First-principles data

- MnAg<sub>2</sub>SiSe<sub>4</sub> in I-4, tetragonal: GGA-PBEsol largest atomic spin magnetic moment 4.006 Bohr magnetons